DFT results

crystal, symmetry, system, theory, result
LaY2InO, P4/mmm, "neutral B interstitial defect, supercell of 30 atoms", r2SCAN, N(E) within ~0.4 eV of E_F 0.582 states/eV per atom
Sr2Rh3PtGa4, P-4m2, "Sn substituting for Ga (site 2 of 3), 1 in 16", r2SCAN, N(E) within ~0.4 eV of E_F 0.397 states/eV per atom
Hf2Mo3Si, P63/mmc, -, HISS, N(E) within ~0.4 eV of E_F 0.566 states/eV per atom
Cr4SnS8, F-43m, -, LDA, N(E) within ~0.4 eV of E_F 0.348 states/eV per atom; near-E_F spin polarization 66.27 %; largest local spin magnetic moment μ_spin 2.832 μ_B